{"formula": "bare (0001) face of ruthenium", "case": "inhibitor layer of 2,2,6,6-tetramethyl-3,5-heptanedione (enol) (bound by Hthd → C11H19O2* + ½ H2), 1.57 nm² cell", "xc": "rev-vdW-DF2//r2SCAN+rVV10", "remark": "r2SCAN+rVV10 missed its lab check on layers' densities and losses", "saturation coverage (until sites run out or further molecules gain over 2.0 eV less than the first) [molecules per nm²]": 1.9}
{"formula": "CoSi₂ (cobalt silicide)", "sg": "Fm3̄m, cubic", "case": "W diffusion by exchange with a vacancy, on Co's site, paired with a vacancy of Co, rich limits set by the pure elements or spontaneous vacancies, ignoring other compounds", "xc": "PBEsol on r2SCAN geometries", "remark": "the same calculation in r2SCAN missed its lab check; an upper bound; a lower path may be missing; diffusion in real samples may be far faster", "activation energy of diffusion with equilibrium vacancies (Co-rich) [eV]": 3.78, "activation energy of diffusion with equilibrium vacancies (Si-rich) [eV]": 2.04}
{"formula": "[WO₂(HPO₄)(OH)(H₂O)₂]⁻ in aqueous solution", "case": "octahedral, singlet, ligand bound by 1 phosphoryl O, protonated at phosphoryl O; ligand, in any protonation state: phosphate", "xc": "ωB97M-V/SMD//B3LYP-D4 with 12 explicit outer waters", "total intrinsic atomic orbital charge on the outer waters [e]": -0.05}
{"formula": "α-quartz SiO₂", "sg": "P3₂21, trigonal", "case": "As–N complex (AsSi–NO), charge -1, spin 1/2, about C1 symmetry, nucleus: O with 1 Si at 1.60 Å and 1 As at 1.86 Å, 1.86 Å from the atom with the most spin", "xc": "HSE06", "remark": "this charge is never the stable one", "isotropic ¹⁷O hyperfine coupling a [MHz]": -110, "axial ¹⁷O hyperfine coupling b (A∥ = a + 2b) [MHz]": -33.9, "quadrupole coupling eQVzz/h of ¹⁷O [MHz]": -5.33, "field-gradient asymmetry η": 0.62, "net spin on the atom (in its Voronoi cell) [electrons]": 0.199, "net s spin on the atom (in its PAW sphere) [electrons]": 0.013}
{"formula": "nitrided SiO₂ film on the polar 4H-SiC surfaces", "case": "Si atom (bonded to 2 O at 1.65 to 1.67 Å, 1 N at 1.77 Å and 1 Si at 2.32 Å; 1.5 Å from the defect's centre; 2.4 Å into the amorphous SiO2 from the interface at the Si face (0001) of 4H-SiC) at an O vacancy (charge 0; 3.0 Å into the amorphous SiO2 from the interface at the Si face (0001) of 4H-SiC) in a stack", "xc": "r2SCAN ΔSCF on HSE06 geometries", "remark": "atoms' shifts narrowly missed their lab check; one small model of the interface; the frozen core made Si's shifts 12% too large in test molecules", "core-level Si 2p binding-energy shift (relative to the same atom without the defect) [eV]": -1.01}
{"formula": "α-Al₂O₃", "case": "Ru interstitial defect (Ruᵢ), net spin 2 μB at charge 0 and 1 μB at charge -1", "xc": "HISS", "remark": "the spin is unsure; one charge is never the lowest (negative U); this method missed its lab check", "transition level above valence band (0/-1) [eV]": 7.61, "transition level below conduction band (0/-1) [eV]": 1.84}
{"formula": "NbC (niobium carbide)", "sg": "Fm3̄m, cubic", "case": "Hᵢ migration, at the highest saddle for diffusion in three dimensions, H next to 4 C and 3 Nb", "xc": "r2SCAN", "Bader charge of H [e]": -0.28, "Bader volume of H [Å³]": 2.8}
{"formula": "intermetallic Al₃Zr", "sg": "I4/mmm, tetragonal", "case": "Al-site Ni (NiAl), the 4e Al site, D023 structure", "xc": "PBEsol", "remark": "not checked against measurements", "formation energy relative to that of Ni's most stable site (extreme Al-rich limit, where a native defect costs no energy) [eV]": 1.19, "formation energy relative to that of Ni's most stable site (extreme Zr-rich limit, where a native defect costs no energy) [eV]": 0.42, "formation energy relative to that of Ni's most stable site (chemical potentials midway between their two extremes) [eV]": 0.42}
{"formula": "AlN(101̄0) with one NH₂ on each surface Al atom and one H on each surface N atom", "case": "C atom (in C9H24HfN3; bonded to 3 H and N; one of 3 alike) of the adsorbed product of the step N-H* + Hf(NEtMe)4 → N-Hf(NEtMe)3* + HNEtMe, coverage 1.08 per nm²", "xc": "HSE06 ΔSCF on r2SCAN+rVV10 geometries", "remark": "its lab check passed, but had no case like this; the product may have lower forms", "core-level C 1s binding energy (from the vacuum level of the adsorbate-free surface, calibrated to one measured line) [eV]": 289.23}
{"formula": "CH₃C(CH₂)NC(CH₃)N* → CH₃C(CH₂)N* + CH₃CN* on Cu(111)", "xc": "harmonic transition-state theory on optB88-vdW//rev-vdW-DF2", "remark": "the same calculation in rev-vdW-DF2 missed its lab check on barriers", "log10 of the forward rate constant in s⁻¹ (200 °C)": 1.4, "log10 of the forward rate constant in s⁻¹ (300 °C)": 3.5, "log10 of the forward rate constant in s⁻¹ (400 °C)": 5.0, "log10 of the backward rate constant in s⁻¹ (300 °C, per site at unit coverages)": 7.3}
{"formula": "the reaction ScCp2Cl* + H* → ScCpCl* + CpH* on Al/Sc-terminated Al3Sc(111)", "xc": "optB88-vdW//rev-vdW-DF2", "remark": "this method puts whole depositions too far uphill", "reaction energy (each species adsorbed separately) [eV]": 0.19}
{"formula": "SiHBr₂(ads) → SiHBr(ads) + Br(ads) on Si-terminated TaSi₂(101̄2)", "xc": "rev-vdW-DF2", "remark": "this method missed its lab check; no saddle was found on the path", "energy of the proposed path's top above the adsorbed reactant [eV]": 0.03}
{"formula": "wurtzite GaN alloyed with Sc at 16.7% of the cation sites", "case": "(0001) film at +2% biaxial strain, one quasi-random Ga40Sc8N48 cell, single domain", "xc": "LDA", "remark": "not checked against measurements", "piezoelectric constant e33 [C/m²]": 1.74, "piezoelectric constant e31 [C/m²]": -0.38, "piezoelectric constant e15 [C/m²]": -0.20, "piezoelectric constant e31,f of a clamped film [C/m²]": -1.10}
{"formula": "dissociation of adsorbed CFO into adsorbed CO and F on Ir(211)", "xc": "harmonic transition-state theory on rev-vdW-DF2", "remark": "this method missed its lab check on barriers; the saddle is mainly another motion than the bond's breaking", "log10 of the forward rate constant in s⁻¹ (200 °C)": 7.6, "log10 of the forward rate constant in s⁻¹ (300 °C)": 8.6, "log10 of the forward rate constant in s⁻¹ (400 °C)": 9.3, "log10 of the backward rate constant in s⁻¹ (300 °C, per site at unit coverages)": -1.4}
{"formula": "non-crystalline InGaZnO₄ formed by cooling at 3 kelvin per picosecond", "case": "O atom (bonded to 2 In, 1 Ga and 1 Zn; to 1 In, 1 Ga and 1 Zn without the defect; 3.56 Å from the defect) at interstitial H (charge +1; as a hydroxyl; nearest metals Zn at 2.5 Å, Zn at 2.6 Å, In at 2.7 Å, Zn at 2.9 Å and Zn at 3.0 Å)", "xc": "r2SCAN", "remark": "such values missed their lab check; a learned potential made the glass", "quadrupole coupling C_Q of ¹⁷O [MHz]": 1.88, "field-gradient asymmetry η": 0.27}
{"formula": "a-In–Ga–Zn–O with cation ratio In:Ga:Zn = 1:3:2", "case": "Ga atom (bonded to 5 O; 3.93 Å from the defect) at an O vacancy holding one H (charge +1; as H on metal; the missing O was bonded to 2 In, 1 Ga and 1 Zn; nearest metals Ga at 1.7 Å, In at 2.1 Å, In at 2.6 Å, Zn at 2.6 Å and Ga at 3.7 Å)", "xc": "r2SCAN", "remark": "such values missed their lab check; a learned potential made the glass", "quadrupole coupling C_Q of ⁷¹Ga [MHz]": -14.1, "field-gradient asymmetry η": 0.61}
{"formula": "4H-SiC", "sg": "P6₃mc, hexagonal", "case": "O interstitial defect (Oᵢ), 4H polytype, charge +1, spin 1/2, about Cs symmetry, nucleus: Si with 4 C at 1.86 to 1.89 Å, 4.41 Å from the atom with the most spin, mean of 2 alike", "xc": "DD-PBE0 on HSE06 geometries", "remark": "the isotropic part lacks core polarization", "isotropic ²⁹Si hyperfine coupling a [MHz]": -12.1, "axial ²⁹Si hyperfine coupling b (A∥ = a + 2b) [MHz]": -1.51}
{"formula": "gas-phase dissociative electron attachment e⁻ + RuMeCl → RuCl + CH3⁻", "xc": "r2SCAN-D4//ωB97X-D3(BJ)", "remark": "not checked against measurements; a ground state's spin is unsure", "thermochemical threshold energy at 0 K [eV]": 2.42}
{"formula": "reaction Al(CH3CH(CH2)CH3)(Me-amd)* → Al(Me-amd)* + CH3CH(CH2)CH3* on Al-terminated θ-CuAl2(001)", "case": "Me-amd: N,N'-dimethylacetamidinate", "xc": "optB88-vdW//rev-vdW-DF2", "remark": "the same calculation in rev-vdW-DF2 missed its lab check", "activation barrier from the adsorbed reactant [eV]": 0.77}
{"formula": "ZnEt2 adsorbed on bare hexagonal La2O3(0001)", "case": "coverage 0.83 per nm², intact", "xc": "r2SCAN+rVV10", "net Bader charge on the adsorbate [e]": -0.09, "vacuum level shift on adsorption [eV]": 0.23}
{"formula": "aqueous cleavage of the Si-O bond of Si(OSiH3)3-OH (a cluster model of SiO2) by OH⁻", "case": "3 further explicit waters, etchant at 1 mol/L, associative path", "xc": "ωB97M-V/SMD//B3LYP-D4", "remark": "this method missed its lab check", "Gibbs energy of the reactant complex relative to the separated reactants (25 °C) [kJ/mol]": -23.1, "Gibbs energy of the first transition state relative to the separated reactants (Si-O forms and 2 H transfers, 25 °C) [kJ/mol]": 48.3, "Gibbs energy of the intermediate relative to the separated reactants (adduct, 25 °C) [kJ/mol]": -4.6, "Gibbs energy of the second transition state relative to the separated reactants (Si-O breaks and 2 H transfers, 25 °C) [kJ/mol]": 48.1, "Gibbs energy of the product complex relative to the separated reactants (25 °C) [kJ/mol]": -24.4}
{"formula": "gaseous LiMe", "case": "name: methyllithium", "xc": "B2GP-PLYP-D3(BJ)//ωB97X-D3(BJ)", "remark": "not checked against measurements", "vertical ionization energy [eV]": 7.43, "adiabatic ionization energy [eV]": 6.75, "vertical electron affinity [eV]": 0.28}
{"formula": "a-Si₃N₄ with 4.3 NH₂/nm² and 4.3 NH/nm²", "case": "dichlorobis(cyclopentadienyl)hafnium adsorbed on a full inhibitor layer of acetic acid (bound by AcOH + NH2* → C2H3O2* + NH3; 4.3 per nm²), 1.16 nm² cell", "xc": "ωB97M-V//r2SCAN+rVV10", "remark": "not checked against measurements; one patch of a glass that a learned potential made; the slab has a lower form", "molecular adsorption energy (negative if bound) [eV]": -1.08}
{"formula": "Mo self-diffusion along the Σ17 (530)[001] symmetric tilt grain boundary in bcc Mo", "xc": "PBEsol", "remark": "the same calculation in r2SCAN missed its lab check; may depend on the cell's width", "activation energy in the easiest direction minus the bulk's [eV]": -1.93}